compound & theory & remark & work function of the parted electrode [eV] & unrelaxed work of separation [J/m²] \\
\hline
interface between Cd3Si and a-HfO2 & r²SCAN & a learned potential made the glass & 4.135 & 0.891 \\
interface between Al3Ta and a-ZrO2 & r²SCAN & a learned potential made the glass & 4.190 & 2.057 \\